DFT results

AM05 gives Ti3InN (R-3m) a computed energy separation between the highest filled and lowest empty states of 0.000 eV. HSE06 gives a silver-for-calcium substitution (AgCa) in CaLa2O6Ru (P2_1/c) (site fraction 1/4) a computed energy separation between the highest filled and lowest empty states of 0.533 eV, a total magnetic moment per cell of 9 μB and a largest single-site spin moment (m_max) of 1.876 μB.